When an O atom (bonded to 1 In, 2 Ga and 1 Zn; 3.21 Å from the defect) at an O vacancy (charge 0; the missing O was bonded to 1 In and 2 Zn; nearest metals Zn at 1.4 Å, In at 1.7 Å, Zn at 1.8 Å, In at 3.2 Å and Zn at 3.5 Å) in melt-quenched amorphous InGaZnO4 (quench rate 270 K/ps) is calculated with LAK on r2SCAN geometries (remark: such values missed their lab check; a learned potential made the glass; the structure isn't a minimum in HSE06), the nuclear quadrupole coupling constant C_Q of ¹⁷O is 2.35 MHz.

When an O atom (bonded to 3 In and 1 Ga at 1.90 to 2.29 Å) in amorphous oxide of In and Ga in the atomic ratio 1:1 (undefected host, quenched structure no. 1) is calculated with HSE06 on r2SCAN geometries (remark: such values missed their lab check; a learned potential made the glass; the sign means little, as η is near 1), the nuclear quadrupole coupling constant C_Q of ¹⁷O is -0.40 MHz.

We ran HSE06 on r2SCAN geometries on an O atom (bonded to 1 In and 3 Zn; 3.82 Å from the defect) at interstitial H (charge -1; as a hydroxyl; nearest metals Zn at 2.5 Å, Zn at 2.5 Å, Zn at 2.5 Å, Zn at 2.6 Å and Zn at 3.1 Å) in amorphous oxide with a metal composition of In:Ga:Zn = 1:1:4 (remark: such values missed their lab check; a learned potential made the glass; metals trap two of the electrons, and in HSE06 such forms are almost never as stable as charge +1) and found that its nuclear quadrupole coupling constant C_Q of ¹⁷O is 1.40 MHz.

We ran LAK on r2SCAN geometries on an O atom (bonded to 3 Ga; 2.93 Å from the defect) at an O vacancy holding one H (charge +1; as H on metal; the missing O was bonded to 3 Ga; nearest metals Ga at 1.7 Å, Ga at 2.7 Å, Zn at 3.2 Å, Ga at 3.3 Å and Zn at 3.5 Å) in amorphous oxide with a metal composition of In:Ga:Zn = 1:2:1 (remark: such values missed their lab check; a learned potential made the glass) and found that its nuclear quadrupole coupling constant C_Q of ¹⁷O is 4.67 MHz.

When an O atom (bonded to 1 In, 2 Ga and 1 Zn; 3.66 Å from the defect) at interstitial H (charge +1; as a hydroxyl; nearest metals Ga at 2.4 Å, Zn at 2.5 Å, Zn at 2.8 Å, Zn at 2.9 Å and Zn at 2.9 Å) in amorphous oxide with a metal composition of In:Ga:Zn = 1:3:2 is calculated with LAK on r2SCAN geometries (remark: such values missed their lab check; a learned potential made the glass), the nuclear quadrupole coupling constant C_Q of ¹⁷O is 2.68 MHz.

When an O atom (bonded to 4 In; 2.69 Å from the defect) at an O vacancy (charge +2; the missing O was bonded to 3 In; nearest metals In at 2.1 Å, In at 2.6 Å, In at 3.4 Å, In at 3.5 Å and In at 3.5 Å) in amorphous In-Zn oxide (In:Zn = 2:1) is calculated with LAK on r2SCAN geometries (remark: such values missed their lab check; a learned potential made the glass), the nuclear quadrupole coupling constant C_Q of ¹⁷O is -3.63 MHz.

When an O atom (bonded to 2 In and 1 Ga; 2.99 Å from the defect) at an O vacancy holding two H (charge 0; as two H on metals; the missing O was bonded to 2 Ga and 1 Zn; nearest metals Ga at 1.9 Å, Zn at 1.9 Å, Ga at 2.2 Å, Ga at 2.8 Å and In at 3.6 Å) in amorphous oxide with a metal composition of In:Ga:Zn = 2:1:1 is calculated with r²SCAN (remark: such values missed their lab check; a learned potential made the glass; includes a lasting rearrangement of the glass), the nuclear quadrupole coupling constant C_Q of ¹⁷O is 4.86 MHz and the EFG asymmetry parameter η is 0.63.

When an O atom (bonded to 3 In; 3.47 Å from the defect) at interstitial H (charge -1; as a hydroxyl; nearest metals In at 2.6 Å, In at 2.7 Å, In at 2.7 Å, In at 2.8 Å and In at 2.9 Å) in amorphous In2O3 is calculated with LAK on r2SCAN geometries (remark: such values missed their lab check; a learned potential made the glass; it may ionize in a larger cell; metals trap two of the electrons, and in HSE06 such forms are almost never as stable as charge +1), the nuclear quadrupole coupling constant C_Q of ¹⁷O is 4.66 MHz.

We ran HSE06 on r2SCAN geometries on an O atom (bonded to 3 In; to 4 In without the defect; 3.25 Å from the defect) at an O vacancy holding two H (charge +2; as one H on metal and a hydroxyl; the missing O was bonded to 4 In; nearest metals In at 2.1 Å, In at 2.2 Å, In at 2.3 Å, In at 2.7 Å and In at 3.6 Å) in amorphous In-Ga-Zn oxide (In:Ga:Zn = 4:1:1) (remark: such values missed their lab check; a learned potential made the glass; includes a lasting rearrangement of the glass) and found that its nuclear quadrupole coupling constant C_Q of ¹⁷O is 4.74 MHz.

We ran HSE06 on r2SCAN geometries on an O atom (bonded to 3 Ga; 2.93 Å from the defect) at an O vacancy (charge +2; the missing O was bonded to 3 Ga; nearest metals Ga at 2.0 Å, Ga at 2.1 Å, Ga at 2.7 Å, Ga at 3.0 Å and Ga at 3.0 Å) in amorphous Ga2O3 (remark: such values missed their lab check; a learned potential made the glass) and found that its nuclear quadrupole coupling constant C_Q of ¹⁷O is 5.76 MHz.

When an O atom (bonded to 2 In and 2 Zn; 2.76 Å from the defect) at an O vacancy holding one H (charge +1; as H on metal; the missing O was bonded to 2 In and 1 Ga; nearest metals Ga at 1.7 Å, In at 2.2 Å, In at 2.3 Å, Zn at 2.7 Å and Zn at 3.5 Å) in amorphous oxide with a metal composition of In:Ga:Zn = 4:2:3 is calculated with HSE06 on r2SCAN geometries (remark: such values missed their lab check; a learned potential made the glass), the nuclear quadrupole coupling constant C_Q of ¹⁷O is 2.35 MHz.

We ran HSE06 on r2SCAN geometries on an O atom (bonded to 2 Ga and 1 Zn at 1.83 to 1.94 Å) in amorphous In-Ga-Zn oxide (In:Ga:Zn = 1:3:6) (defect-free, quenched sample 3) (remark: such values missed their lab check; a learned potential made the glass) and found that its nuclear quadrupole coupling constant C_Q of ¹⁷O is 5.79 MHz.

We ran LAK on r2SCAN geometries on an O atom (bonded to 1 Ga and 3 Zn; 2.72 Å from the defect) at an O vacancy (charge +2; the missing O was bonded to 2 In and 2 Zn; nearest metals Zn at 1.7 Å, In at 2.6 Å, Ga at 3.0 Å, Zn at 3.1 Å and Zn at 3.2 Å) in amorphous In-Ga-Zn oxide (In:Ga:Zn = 1:1:2) (remark: such values missed their lab check; a learned potential made the glass; includes a lasting rearrangement of the glass; the sign means little, as η is near 1) and found that its nuclear quadrupole coupling constant C_Q of ¹⁷O is -1.93 MHz.